Task: estimate the HSEsol+SOC result for Hg substituting for Cd (site 2 of 3) in KLiCd3O4 in Cm (6.67% Hg).
Answer: calculated largest energy gap near the Fermi level 1.947 eV and calculated energy separation between the highest filled and lowest empty states 1.947 eV

Q: What does r2SCAN meta-GGA give for α-SrUO4 (remark: doubtful)?
A: The conduction-band effective mass is 3.71 m_e.

Task: estimate the HSEsol result for the CuAuSn (110) surface in F-43m (thickness t = 8.6 Å) (remark: doubtful).
Answer: work function 4.57 eV

Q: What does MS2 give for an Ir substitutional on Nb in monoclinic AlNbO4 (25% Ir substitution)?
A: The total spin moment ms of the cell is 2 Bohr magnetons and the largest atomic spin magnetic moment is 1.031 Bohr magnetons.

Q: What does WC give for the (11-20) surface of CoPt2Pd in R-3m (5.4 Å film)?
A: The DOS near EF (about ±0.2 eV) is 1.364 states/eV per atom, the spin polarisation in the vicinity of the Fermi level is -22.45 % and the largest atomic spin magnetic moment is 2.134 Bohr magnetons.

Task: estimate the HSE06 hybrid DFT result for the CaPt2Ga2 (100) surface in P4/nmm (thickness t = 6.1 Å) (remark: doubtful: it includes the strain energy of another functional's geometry).
Answer: surface formation energy 1.08 J/m²

Q: What does r2SCAN meta-GGA give for a neutral As vacancy defect (site 3 of 4) in ordered AlP0.375As0.5Sb0.125 in Pm (64-site supercell)?
A: The calculated largest energy gap near the Fermi level is 0.354 eV and the calculated energy separation between the highest filled and lowest empty states is 0.354 eV.

Task: estimate the rev-vdW-DF2 result for ordered WS1.5Te0.5 in P2/m (remark: without LO-TO splitting).
Answer: maximum zone-center phonon frequency (no LO-TO splitting) 414 1/cm

Q: What does HSE06 hybrid DFT give for NiGa3 in P42/mnm (remark: doubtful: it includes the strain energy of another functional's geometry)?
A: The formation energy per atom is -0.23 eV/atom.

Q: What does DFT (PBEsol) give for a Mn substitutional on Au (next to 9 Au and 3 Sn) in ζ′-Au5Sn (site fraction 1/20)?
A: The spin polarisation in the vicinity of the Fermi level is -16.43 % and the largest atomic spin magnetic moment is 4.095 Bohr magnetons.

Q: What does optB88-vdW give for a sheet of VSe2 in P-6m2 (2-layer-thick film)?
A: The DOS near EF (about ±0.2 eV) is 0.318 states/eV per atom, the spin polarisation in the vicinity of the Fermi level is -64.76 % and the largest atomic spin magnetic moment is 1.004 Bohr magnetons.

Task: estimate the HISS result for PtAgO2 in C2/m.
Answer: calculated lowest direct bandgap 2.516 eV

Task: estimate the HISS result for the Ni5Ga2Si (100) surface in I4/mmm (thickness t = 9.1 Å).
Answer: calculated bandgap 0.00 eV

Q: What does HSEsol+SOC give for Au3Ag4In2 in C2/m?
A: The calculated bandgap is 0.00 eV.

Q: What does r2SCAN meta-GGA give for a neutral La vacancy defect (12-fold site) in La2Pd5Ge2 in P4/mmm (36-site supercell)?
A: The DOS near EF (about ±0.4 eV) is 0.508 states/eV per atom.

Q: What does PET-OMat-S (machine-learned potential) give for the Rh2Co (10-10) surface in P-3m1 (thickness t = 4.6 Å)?
A: The surface formation energy is 2.30 J/m².

Q: What does DFT (PBEsol) give for the WTiO4 (110) surface in Pmc21 (thickness t = 7.2 Å)?
A: The calculated bandgap is 0.00 eV.

Task: estimate the HSE06 hybrid DFT result for a neutral Ir antisite on the Sc site (site 2 of 3) in Sc5Ir6Sn in C2/m (24-site supercell).
Answer: DOS near EF (about ±0.4 eV) 0.324 states/eV per atom

Task: estimate the HSE06 hybrid DFT result for the MoPtPdNi (110) surface in P4mm (thickness t = 3.8 Å).
Answer: work function 4.76 eV

Q: What does DFT (PBEsol) give for the Rb2PdPtO4 (010) surface in Amm2 (thickness t = 7.3 Å)?
A: The surface formation energy is 0.19 J/m².

Q: What does DFT (PBEsol) give for the (11-20) surface of BaZnGa in P63/mmc (8.7 Å film)?
A: The work function is 3.00 eV.

Task: estimate the r2SCAN meta-GGA result for Ta substituting for Hf (next to 6 Fe, 6 Hf and 2 Rh) in Hf6Fe5Rh in C2/m (1 in 12) (remark: doubtful: it includes the strain energy of another functional's geometry).
Answer: substitution energy 0.45 eV

Q: What does r2SCAN meta-GGA give for an I substitutional on Te in KYTe2 in R-3m (site fraction 1/14)?
A: The substitution energy is 0.62 eV.

Task: estimate the r2SCAN meta-GGA result for BeHg2Te3 in Cmc21.
Answer: conduction-band effective mass 0.07 m_e